Calculated properties

Sr3P4 [Fdd2] by r2SCAN+rVV10 -> mean phonon frequency (Sr) 118 cm-1, mean phonon frequency (P) 237 cm-1